{"formula": "ruthenium (Ru)", "sg": "P6_3/mmc", "case": "Ru-site Mn at the energy barrier top for 1/3[-12-10] shear on (10-10)", "xc": "DFT (r2SCAN)", "remark": "not checked against measurements", "segregation energy (on the site nearest the fault plane, negative if bound) [eV]": -0.266, "segregation energy (on the lowest site near the fault, negative if bound) [eV]": -0.297}